First-principles data

[r²SCAN] NaAgCdSnS4 (#82) (remark: doubtful): hole mass (harmonic mean over directions) = 0.662 m_e
[r²SCAN] Ba2ScO3 (barium scandium oxide) (#71): longest distance from Ba to its first shell of neighbours = 2.843 Å